{"formula": "Rb2PbSi2O7", "sg": "C2/c", "xc": "r2SCAN", "hole effective mass along [100] [m_0]": 1.5, "m*h,b [m_0]": 2.1, "hole effective mass perpendicular to the ab plane [m_0]": 19}
{"formula": "hexagonal Al3 Mg2 Pt1", "sg": "P6_3/mmc", "xc": "r2SCAN", "ε′(633 nm)": 0.70, "ε″(633 nm)": 31}
{"formula": "KAgTiSe3", "sg": "P21/m", "xc": "r2SCAN+rVV10", "Vzz(K) [×10²¹ V/m²]": -0.92, "potassium electric field gradient (EFG) asymmetry parameter": 0.54, "abs(CQ) for K [MHz]": 1.35, "highest nuclear quadrupole resonance frequency of potassium [MHz]": 0.705, "Vzz(Ag) [×10²¹ V/m²]": -1.93, "silver electric field gradient (EFG) asymmetry parameter": 0.27}
{"formula": "orthorhombic Ga3 Ni1 Ru2", "sg": "Cmmm", "xc": "r2SCAN", "g(EF) [per eV per atom]": 0.22}
{"formula": "MnRu", "sg": "Pm-3m", "xc": "r2SCAN", "Mn 3d PDOS per atom integrated over occupied states": 5.5, "normalized first moment of the occupied Mn 3d projected density of states about EF [eV]": -2.74, "Ru 4d PDOS per atom integrated over occupied states": 7.4, "normalized first moment of the occupied Ru 4d projected density of states about EF [eV]": -2.66}
{"formula": "hexagonal As3 Ir6 Si1 Sr1", "sg": "P-6m2", "xc": "r2SCAN", "Drude plasma energy ħΩ_p [eV]": 3.03, "root-mean-square Fermi velocity [×10⁵ m/s]": 3.82, "ρλ [×10⁻¹⁶ Ω m²]": 21.5, "smallest principal plasma frequency [eV]": 2.42, "maximum plasma frequency [eV]": 3.29, "best-axis ρλ [×10⁻¹⁶ Ω m²]": 18.3}
{"formula": "tetragonal Cu1 Fe1 O1", "sg": "P4/nmm", "xc": "HSE06", "calculated Eg [eV]": 0.0}
{"formula": "orthorhombic B4 Cr1 Hf1", "sg": "Cmmm", "xc": "r2SCAN", "bulk resistivity times mean free path along the axis where the product is largest [×10⁻¹⁶ Ω m²]": 26.1}
{"formula": "triclinic C11H12N2S", "sg": "P-1", "xc": "r2SCAN+rVV10", "Vzz(S) [×10²¹ V/m²]": -26.1, "sulfur electric field gradient (EFG) asymmetry parameter": 0.66, "abs(CQ) for S [MHz]": 43.8, "highest nuclear quadrupole resonance frequency of sulfur [MHz]": 23.4}
{"formula": "monoclinic Ac2 Rb3 S6 Sc1", "sg": "C2/m", "xc": "r2SCAN + SOC", "spin-orbit-induced spin splitting in the valence band [meV]": 0.00, "valence-band spin-splitting coefficient α [eV Å]": 0.00, "spin splitting of the conduction band [meV]": 0.00, "spin-splitting parameter α of the conduction band [eV Å]": 0.00}
{"formula": "La2AuAs2O", "sg": "C2/m", "xc": "r2SCAN shifted to the HSE06 gap + SOC", "principal refractive index at 589 nm (axis close to the bc-plane normal)": 3.51, "refractive index nb at 589 nm": 4.00, "n(589 nm) at 10° from c": 4.20}
{"formula": "orthorhombic Ba3 Ge2 Sb2", "sg": "Immm", "xc": "r2SCAN+rVV10", "L* (CIELAB colour)": 65, "a* (CIELAB colour)": 0.00, "CIELAB b*": -4, "CIELAB chroma C*": 4}
{"formula": "tetragonal Ba2 Ga1 Pd4 Sb3", "sg": "P-4m2", "xc": "r2SCAN", "wavelength of the dip in reflectivity [nm]": 460, "reflectance at the local minimum of the reflection spectrum [%]": 24}
{"formula": "monoclinic Se2 Te2 Y3", "sg": "C2/m", "xc": "r2SCAN+rVV10", "volume [Å³ per atom]": 29}
{"formula": "Rh5Ga4Ge", "sg": "P4/mmm", "xc": "r2SCAN", "imaginary part of the interband dielectric function at 3 eV": 13, "imaginary part of the interband dielectric function at 5 eV": 5.0}
{"formula": "La5As4S", "sg": "Immm", "xc": "r2SCAN+rVV10", "g(EF) [per eV per atom]": 0.24}
{"formula": "ScMgRh2", "sg": "P4/mmm", "xc": "r2SCAN", "width of the hyperbolic region [eV]": 0.00, "average interband dielectric loss factor ε″ over the 800–2500 nm band": 29}
{"formula": "orthorhombic Ca3 Ga3 Ge2", "sg": "Cmcm", "xc": "r2SCAN", "absorption cross section per unit volume of a small sphere in water from 400 to 700 nm [μm²/μm³]": 13, "absorption cross section per unit volume of a small sphere in water from 700 to 1350 nm [μm²/μm³]": 5.6}
{"formula": "Ca3PdZn2", "sg": "Pnma", "xc": "r2SCAN", "Pd–Zn nearest-neighbor distance [Å]": 2.58, "Ca–Pd nearest-neighbor distance [Å]": 3.00}
{"formula": "MnCoIr2", "sg": "I-4m2", "xc": "r2SCAN", "calculated Eg [eV]": 0.0}
{"formula": "CaN2I2", "sg": "C2/m", "xc": "r2SCAN+rVV10", "abs(CQ) for N [MHz]": 5.69, "highest nuclear quadrupole resonance frequency of nitrogen [MHz]": 4.27, "Vzz(I) [×10²¹ V/m²]": -1.80, "iodine electric field gradient (EFG) asymmetry parameter": 0.05, "abs(CQ) for I [MHz]": 29.9, "highest nuclear quadrupole resonance frequency of iodine [MHz]": 8.97}
{"formula": "trigonal Br1 O8 Pa1 S2", "sg": "P-3m1", "xc": "r2SCAN", "density of states effective mass for electrons [m_0]": 7.0, "conduction band effective density of states Nc at room temperature [cm^-3]": 4.7e+20, "E_CB2 − E_CB1 [eV]": 0.05, "hole effective mass mh* [m_0]": 10, "hole density-of-states effective mass [m_0]": 19, "Nv at room temperature [cm^-3]": 2e+21}
{"formula": "HfNb2", "sg": "Fd-3m", "xc": "r2SCAN", "minimum Nb–Nb interatomic distance [Å]": 2.76, "Hf–Nb nearest-neighbor distance [Å]": 3.24}
{"formula": "orthorhombic Cs2 Hf1 S2 Se1", "sg": "Cmcm", "xc": "r2SCAN+rVV10", "average Bader charge of Cs [e]": 0.81, "average Bader charge of Hf [e]": 2.12, "average Bader charge of Se [e]": -1.22, "average Bader charge of S [e]": -1.26}
{"formula": "monoclinic As6 Cd2 La3", "sg": "C2/m", "xc": "r2SCAN", "Drude plasma energy ħΩ_p [eV]": 4.08, "root-mean-square Fermi velocity [×10⁵ m/s]": 12.1, "ρλ [×10⁻¹⁶ Ω m²]": 36.9, "smallest principal plasma frequency [eV]": 0.48, "maximum plasma frequency [eV]": 4.99, "best-axis ρλ [×10⁻¹⁶ Ω m²]": 24.7}
{"formula": "Li2Mg2MnFe(PO4)4", "sg": "P1", "xc": "r2SCAN+U", "average QTAIM atomic volume of Li [Å³]": 3.2, "average QTAIM atomic volume of Mg [Å³]": 4.7, "average QTAIM atomic volume of Mn [Å³]": 8.5, "average QTAIM atomic volume of Fe [Å³]": 8.1, "average QTAIM atomic volume of P [Å³]": 2.7, "average QTAIM atomic volume of O [Å³]": 14.8}
{"formula": "tetragonal Ag2 Ba1 Te2", "sg": "I4/mmm", "xc": "r2SCAN+rVV10", "E above hull [meV/atom]": 29, "atomization energy per atom [eV atom⁻¹]": 3.60, "crystal density [g cm⁻³]": 7.02, "formation energy with SOC [eV atom⁻¹]": -0.881}
{"formula": "cubic Hf3 Si1", "sg": "Pm-3n", "xc": "r2SCAN", "elastic constant C11 [GPa]": 244, "elastic constant C12 [GPa]": 62.1, "elastic constant C44 [GPa]": 43.1}
{"formula": "monoclinic Cs3 Np1 Se6 Sr2", "sg": "C2/m", "xc": "r2SCAN+rVV10", "formation energy per atom [eV atom⁻¹]": -1.8}
{"formula": "cubic Mn1 Ta2 W1", "sg": "Fm-3m", "xc": "r2SCAN", "unscreened Drude plasma energy [eV]": 5.49, "lowest plasmon frequency [eV]": 15.56, "fraction of incident sunlight absorbed by an opaque specimen [%]": 40, "luminous transmittance of a 10 nm thick film [%]": 16, "average interband dielectric loss factor ε″ over the 800–2500 nm band": 34}
{"formula": "orthorhombic Al2 Hf3 In1 Ni1 Rh2", "sg": "Amm2", "xc": "r2SCAN", "modulus of rigidity [GPa]": 62.5, "elastic modulus (E) [GPa]": 166, "Poisson's coefficient ν": 0.32, "crystal density [g cm⁻³]": 10.6, "incompressibility K [GPa]": 157, "universal anisotropic index": 1.8}
{"formula": "tetragonal Ba1 Cu2 Sn2", "sg": "P4/nmm", "xc": "r2SCAN", "Sn 5p PDOS per atom integrated over occupied states": 3.3, "normalized first moment of the occupied Sn 5p projected density of states about EF [eV]": -2.38}